Computed values

According to PBEsol, RbIr3O6 (space group C2/m) has a formation energy of -0.89 eV per atom.

At the WC level, In2AuSb (space group Amm2) (remark: doubtful: it includes the strain energy of another functional's geometry) shows a formation energy of -0.08 eV per atom.

At the mBEEF level, V3C (space group Pmmn) (remark: doubtful: it includes the strain energy of another functional's geometry) shows a formation energy of -0.34 eV per atom.

At the SevenNet-0 (machine-learned potential) level, Cs2MoI6 (space group P-3m1) shows a formation energy of -1.01 eV per atom.